At the harmonic transition-state theory on r2SCAN+rVV10//rev-vdW-DF2 level, the reaction AlH2(N(CH3)3)* → AlH(N(CH3)3)* + H* on Mo(110) (remark: the same calculation in rev-vdW-DF2 missed its lab check on barriers; no saddle, as the path falls straight to the products; further bonds break past the saddle) shows a log10 of the forward rate constant in s⁻¹ (200 °C) of 13.0, a log10 of the forward rate constant in s⁻¹ (300 °C) of 13.0, a log10 of the forward rate constant in s⁻¹ (400 °C) of 13.0 and a log10 of the backward rate constant in s⁻¹ (300 °C, per site at unit coverages) of 11.1. At the harmonic transition-state theory on r2SCAN+rVV10//rev-vdW-DF2 level, the CCHC(C)CHO + O → CCHC(C)CO + OH reaction with all species adsorbed on Ru(10-11) (remark: the same calculation in rev-vdW-DF2 missed its lab check on barriers) shows a log10 of the forward rate constant in s⁻¹ (200 °C, per site at unit coverages) of -3.5, a log10 of the forward rate constant in s⁻¹ (300 °C, per site at unit coverages) of -0.7, a log10 of the forward rate constant in s⁻¹ (400 °C, per site at unit coverages) of 1.3 and a log10 of the backward rate constant in s⁻¹ (300 °C, per site at unit coverages) of 3.8. At the harmonic transition-state theory on optB88-vdW//rev-vdW-DF2 level, C–H bond scission in adsorbed ethylcyclopentadienyl to give cyclo[C(CHCH3)CHCHCHCH]* + H* on Ir(111) (remark: the same calculation in rev-vdW-DF2 missed its lab check on barriers) shows a log10 of the forward rate constant in s⁻¹ (200 °C) of 8.7, a log10 of the forward rate constant in s⁻¹ (300 °C) of 9.5, a log10 of the forward rate constant in s⁻¹ (400 °C) of 10.0 and a log10 of the backward rate constant in s⁻¹ (300 °C, per site at unit coverages) of 4.4. According to harmonic transition-state theory on RPBE//rev-vdW-DF2, the reaction RhF* → Rh* + F* on Rh(111) precovered with 23.8 B per nm² (1.01 nm² cell) (remark: the surface itself rearranges; a bond is so stretched that an adsorbate may be little more than its pieces; the layer rearranges into a lower form than its reference; the layer has a lower arrangement that the search missed; the saddle has no imaginary mode on a rigid slab; counts from the reactant's rearranged layer) has a log10 of the forward rate constant in s⁻¹ (200 °C) of 11.8, a log10 of the forward rate constant in s⁻¹ (300 °C) of 11.9 and a log10 of the forward rate constant in s⁻¹ (400 °C) of 12.0.